DFT results

[r2SCAN+rVV10] PbTiI6 in No. 2: density = 5.61 g/cm³, energy above competing phases = 17 meV/atom, cohesive energy = 2.88 eV/atom
[r2SCAN+rVV10] ordered Rb0.5K0.5LaS2 in No. 62: density = 3.72 g/cm³, energy above competing phases = 10 meV/atom, cohesive energy = 5.00 eV/atom
[r²SCAN] VMo6S8 in No. 1: density = 5.43 g/cm³, energy above competing phases = 23 meV/atom, cohesive energy = 4.98 eV/atom, states at Fermi level = 0.41 per eV per atom
[r²SCAN] Ba2SrVO4N in No. 14: density = 5.46 g/cm³, energy above competing phases = 23 meV/atom, cohesive energy = 5.66 eV/atom
[r²SCAN] Ac2AsN in P21/m: density = 8.05 g/cm³, energy above competing phases = 58 meV/atom, cohesive energy = 5.16 eV/atom
[r²SCAN] HfTi7 in P-6m2: density = 5.94 g/cm³, energy above competing phases = 40 meV/atom, cohesive energy = 4.86 eV/atom, states at Fermi level = 0.82 per eV per atom
[PBEsol] La5Si4 in P41212: density = 5.54 g/cm³, energy above competing phases = 22 meV/atom, states at Fermi level = 1.03 per eV per atom [experiment: density 5.372 g/cm³ (X-ray)]
[r2SCAN+U] Cu3Ge2Nb2O12 in Pn-3: density = 5.99 g/cm³, energy above competing phases = 30 meV/atom
[r²SCAN] ordered Rb0.0625K0.1875Li0.75NbO2 in No. 164: density = 5.74 g/cm³, energy above competing phases = 23 meV/atom, cohesive energy = 5.89 eV/atom
[r2SCAN+rVV10] V10S21 in P-1: density = 3.41 g/cm³, energy above competing phases = 30 meV/atom, cohesive energy = 4.68 eV/atom, states at Fermi level = 0.19 per eV per atom
[r²SCAN] ZrInAl2 in No. 139: density = 5.60 g/cm³, energy above competing phases = 113 meV/atom, cohesive energy = 4.17 eV/atom, states at Fermi level = 0.35 per eV per atom
[r2SCAN+rVV10] CsSrPt4Sn4 in No. 123: density = 9.37 g/cm³, energy above competing phases = 136 meV/atom, cohesive energy = 4.67 eV/atom, states at Fermi level = 0.46 per eV per atom